First-principles data

compound & space group & case & method & remark & result \\
\hline
the gas-phase reaction [ZnCl(NMe2)]2 → 2 ZnCl(NMe2) & - & - & a collision-limit estimate on CCSD(T)//PBE0-D3(BJ) & not checked against measurements & log10 of an upper bound on the high-pressure rate constant in s⁻¹ (200 °C) -1.7; log10 of an upper bound on the high-pressure rate constant in s⁻¹ (300 °C) 2.0; log10 of an upper bound on the high-pressure rate constant in s⁻¹ (400 °C) 4.6 \\
amorphous TiO2 with 4.1 OH per nm² & - & reaction O-[C6H11]* + MoO2Cl2 → O-MoOCl2(O[C6H11])* at a full inhibitor layer of 3-hexyne (bound by hexyne + H* → C6H11*; 2.7 per nm²), 1.46 nm² cell, gas at 10 Pa & transition-state theory on r²SCAN+rVV10 & not checked against measurements; an unconfirmed saddle; one patch of a glass that a learned potential made; with estimated vibrations & log10 of the prefactor of the reaction from the adsorbed state in s⁻¹ (400 °C) 13.2; log10 of the rate constant of the reaction from the adsorbed state in s⁻¹ (400 °C) 5.4 \\
interstitial Ru in amorphous Ta$_2$O$_5$ & - & defect charge +3, ensemble average over cells & HSE06 on r²SCAN geometries & not checked against measurements; a learned potential made the glass; a lower path may be missing & barrier to migrate 10 Å from its lowest site 2.43 eV \\
low quartz (SiO$_2$) & - & C$_{Si}$-F$_{O}$ complex, charge 0, C1 symmetry, local vibrational mode: the 2nd highest of 4, mainly a stretch of Si-F, in a phonon gap & DFT-r2SCAN & - & share of the mode's kinetic energy (on the defect's F) 0.47; share of the mode's kinetic energy (on a Si 1.58 Å from the defect's F) 0.42; angle of the motion from the c axis (for the defect's F) 44 degrees \\
aqueous conversion of [Cu(HS)(H2O)4]⁺ (square pyramidal, doublet) to [Cu(HS)(H2O)5]⁺ (octahedral, doublet) & - & balanced by liquid water; ligand, in any protonation state: sulfide & ωB97M-V/SMD//B3LYP-D4 with no outer waters & not checked against measurements & standard Gibbs energy change at 25 °C 1.9 kJ/mol \\
removal of one neutral chlorine atom from gaseous Si(CF$_3$)Cl⁻ to leave Si(CF$_3$)⁻ & - & - & ωB97M-V//ωB97X-D3(BJ) & not checked against measurements & dissociation energy at 0 K 4.48 eV \\
Cu & Fm$\bar{3}$m, No. 225 & Si_Cu–F_Cu defect pair, 108-site supercell, 3.08 Å apart, on lattice sites 2.53 Å apart, sharing no host neighbours & DFT-r2SCAN & - & change in the relaxation volume on pairing 0.1 Å³; largest displacement of a host atom 0.11 Å; Bader charge of Si 0.11 e; shortest Si-Cu distance 2.48 Å; displacement of Si off the lattice site 0.05 Å; Bader charge of F -0.75 e \\
gaseous SiF2Br2 & - & name: dibromodifluorosilane & B2GP-PLYP-D3(BJ)//ωB97X-D3(BJ) & - & vertical ionization energy 11.29 eV; adiabatic ionization energy 10.90 eV \\
gaseous Hf(OMe)4(NCMe) & - & NCMe: acetonitrile & PBE0-D3(BJ) & - & dipole moment 6.61 D; HOMO energy -6.90 eV; calculated HOMO-LUMO gap 6.22 eV; zero-point energy 554.8 kJ/mol; standard entropy at 298 K 650 J/(mol K); harmonic wavenumber of the strongest infrared band 1226 cm-1 \\
amorphous indium gallium oxide (In:Ga = 1:2 in atomic ratio) with interstitial hydrogen & - & - & HSE06 (relaxed in HSE06) & a learned potential made the glass; not checked against measurements; the RPA puts such levels lower in energy; some of its traps are shallow in r2SCAN, and may ionise in a larger cell & standard deviation over sites of the transition level (+1/-1) 0.22 eV; standard deviation over sites of the transition level (+1/-1, after any downhill hop at each charge) 0.22 eV \\
Rh(cyclo[CH2CH2CHCHCH2CHCHCH])Cp adsorbed on Rh(111) & - & - & RPBE//rev-vdW-DF2 & the same calculation in rev-vdW-DF2 missed its lab check; a bond is so stretched that an adsorbate may be little more than its pieces & formation energy (against Rh(s), CH4(g) and H2(g)) 16.13 eV \\
interstitial O in a stack of amorphous HfO$_2$ sandwiched between TaN(001) electrodes & - & distance to the outermost electrode plane 2.1 Å, interface 1, sheet density 8.0×10¹³ cm⁻² & DFT-r2SCAN & one site in one model & number of Bader electrons that the electrode gains from the defect -0.62; length of the O atom's shortest bond, to Hf 2.06 Å; Bader charge of the O atom -1.35 e \\
Al_Si in NbSi$_2$(10$\bar{1}$2) (Si termination, depth 4.1 Å) & - & - & rev-vdW-DF2 & - & height of Al above the clean surface's top atoms -4.10 Å; displacement of Al from the lattice site 0.04 Å; distance from Al to the nearest Si 2.57 Å; distance from Al to the nearest Nb 2.67 Å; Bader charge of Al 1.11 e; largest displacement of a host atom 0.11 Å \\
CO$_2$/bixbyite-In$_2$O$_3$(111) (clean surface) & - & undissociated, 0.56 molecules/nm² & r²SCAN+rVV10 & - & adsorption energy (negative if bound) -0.82 eV \\
gaseous TiHCl⁻ & - & quartet, anion of: chlorohydridotitanium & ωB97X-D3(BJ) & a ground state's spin is unsure & harmonic wavenumber (mode 1 of 3 in ascending order) 173 cm-1; harmonic wavenumber (mode 2 of 3 in ascending order) 314 cm-1; harmonic wavenumber (mode 3 of 3 in ascending order) 1274 cm-1 \\
HNEtMe adsorbed on hydroxylated α-Al2O3(0001), with 15.3 bridging OH per nm² & - & undissociated, 0.73 molecules/nm² & ωB97M-V//r²SCAN+rVV10 & not checked against measurements & adsorption energy (negative if bound) -0.71 eV \\
the reaction Rh(CH3CH(CH2)CH3)(CO)2* → Rh(CH3C(CH2)CH3)(CO)2* + H* on Al/Rh-terminated RhAl(110) & - & - & r²SCAN+rVV10//rev-vdW-DF2 & this method puts whole depositions too far uphill & reaction energy (each species adsorbed separately) -0.92 eV \\
amorphous 1:3:2 indium-gallium-zinc oxide & - & Ga atom (bonded to 5 O; 2.44 Å from the defect) at an O vacancy (charge +2; the missing O was bonded to 3 Ga; nearest metals Ga at 1.9 Å, Ga at 1.9 Å, Ga at 2.4 Å, Zn at 2.7 Å and Zn at 3.1 Å) & DFT-r2SCAN & such values missed their lab check; a learned potential made the glass & quadrupole coupling C_Q of ⁷¹Ga 20.5 MHz; field-gradient asymmetry η 0.33 \\
OH/GaN(0001) with NH$_2$ and NH$_3$ on the top-layer Ga atoms in a 3:1 ratio & - & undissociated, 0.95 molecules/nm² & rev-vdW-DF2//r²SCAN+rVV10 & not checked against measurements; the slab has an unscreened polarization field; at best metastable, as a reacted form is lower in r2SCAN+rVV10 & adsorption energy (negative if bound) -0.81 eV \\
bare Mo(110) substrate & - & ordered monolayer of the phosphonic acid C12H27O3P (R-PO(OH)2 → RPO3* + H2, R = dodecyl), 1-molecule cell, 3.58 molecules/nm² & optB88-vdW on rev-vdW-DF2 geometries & this kind of calculation missed its lab check; such changes were mostly too negative; noisy by about 0.05 eV & change in work function on coating -1.82 eV \\
an adatom of Cl on free-standing monolayer 1T-SnSe2 & - & - & r²SCAN+rVV10 + spin-orbit coupling & one charge is never the lowest in HSE06 (negative U); such values missed their lab check & transition level above valence band (+1/0) 0.62 eV; transition level below conduction band (+1/0) 0.45 eV; transition level relative to the vacuum level (+1/0) -5.67 eV; transition level above valence band (0/-1) 0.90 eV; transition level below conduction band (0/-1) 0.18 eV; transition level relative to the vacuum level (0/-1) -5.40 eV \\
slab model of the orthorhombic Pca21 Hf$_{0.5}$Zr$_{0.5}$O$_2$ (110) surface (free-standing, 8 cation layers) & - & polar along c, Hf and Zr ordered in alternate layers, after adsorption of 3 HCl on each face of the 37 Å² cell & r²SCAN+rVV10 & not checked against measurements & surface energy (mean of both faces, relative to the crystal and free HCl at 0 K) -0.33 J/m²; energy relative to the bulk monoclinic (P21/c) phase and free HCl at 0 K -55.7 meV per cation; energy of the crystal that it was cut from relative to the bulk monoclinic (P21/c) phase 39.3 meV per cation; energy change from the bare film (per HCl taken up, negative if favorable) -1.757 eV \\
H-passivated Ge(001)-(2×1) & - & reaction GaCl3(g) + H* → GaCl2* + HCl(g) (exchange with a surface group; the two bonds swap partners) at a surface Ge atom, 2.56 nm² simulation cell & r²SCAN+rVV10 & not checked against measurements; a lower path may exist & activation barrier (from the adsorbed state) 1.14 eV; transition-state energy (relative to the separated reactants) 0.31 eV; reverse barrier (from the adsorbed products) 0.71 eV; overall barrier (largest rise from any state to a later one, desorption included) 1.14 eV \\
interstitial P at the Σ7 (321)[-111] symmetric tilt grain boundary in bcc W & - & GB area per P atom 0.38 nm², pulled perpendicular to the GB at 0 K with Poisson contraction suppressed, GBs spaced 13 Å apart in a 60-site bicrystal of minimum transverse size 5.5 Å, strain referred to the length L$_0$ of the pure bicrystal & DFT-r2SCAN & - & distance between the W-W neighbours that the load stretches most (at 0% strain) 2.92 Å; radius of the largest void, to the nearest nucleus (at 0% strain) 2.2 Å \\